optB88-vdW run on MgCd2InPd6Si2 (space group R3m) finished: density of states within about 0.4 eV of the Fermi level = 0.381 states/eV per atom